Simulation summary

polar orthorhombic (Pca21) HfO₂ with La on 12.5% of the cation sites and Ta on 12.5% of the cation sites (stress-free, one quasi-random Hf24La4Ta4O64 cell, uniform polarization reversal through the tetragonal structure) was studied in LDA (remark: not checked against measurements; the polar phase is strongly distorted; the tetragonal structure is no minimum here, so the path may pass by others), where its ΔEsw (switching barrier) equals 36.6 meV per formula unit, its relative energy of the reversed state (initial state = 0, dopants not redistributed) equals -6.3 meV per formula unit and its half the switched polarization along c equals 53.3 μC/cm2.
wurtzite GaN with Gd on 16.7% of the cation sites ((0001) film at 0% biaxial strain, one quasi-random Ga40Gd8N48 cell, lowest unconstrained path found for polarization reversal in 48 formula units) was studied in r2SCAN (remark: not checked against measurements), where its ΔEsw (switching barrier) equals 87.9 meV per formula unit.